First-principles data

G0W0+BSE predicts that Zr3TiO8 in P-43m (at 7.5 GPa) has a binding energy of the lowest direct exciton of 0.577 eV, an energy of the lowest bright exciton of 4.931 eV and a refractive index at 589 nm with excitons of 2.331. HSE06+BSE gives rhombohedral CB4Cl6O in R3m (+4.5% shear strain between [0001] and [11-20]) a binding energy of the lowest direct exciton of 2.463 eV, an energy of the lowest bright exciton of 3.560 eV and a refractive index at 589 nm with excitons of 1.824.